Computed values

Q: What does TASK give for O vacancy near the amorphous ZrO₂/amorphous Al₂O₃ interface (depth in a-Al₂O₃ = 1.9 Å, relative to interface 1) (remark: one site in one model; shallow levels aren't counted; includes a wider rearrangement of the stack; a lower structure may be missing)?
A: The equilibrium charge state for E_F = E_VBM of a-ZrO₂ is 2 e and the stable charge state at the CBM of amorphous ZrO₂ is 0.00 e.